DFT results

[PBE0-D3(BJ)] gas-phase reaction MoCp2H2 → MoCpH2 + Cp: d_min(Mo-C) to the leaving ligand in the reactant = 2.227 angstrom, d_max(Mo-C) to the leaving ligand in the reactant = 2.317 angstrom, total Mayer-Wiberg bond order to the leaving ligand = 1.72, total Bader charge of the departing ligand in the reactant complex = -0.38 e, bond snapping energy (electronic, unrelaxed fragments) = 594 kJ/mol
[PBE0-D3(BJ)] gas-phase reaction MoCpEt(CO)3 → MoEt(CO)3 + Cp: d_min(Mo-C) to the leaving ligand in the reactant = 2.323 angstrom, d_max(Mo-C) to the leaving ligand in the reactant = 2.377 angstrom, total Mayer-Wiberg bond order to the leaving ligand = 1.19, total Bader charge of the departing ligand in the reactant complex = -0.33 e, bond snapping energy (electronic, unrelaxed fragments) = 555 kJ/mol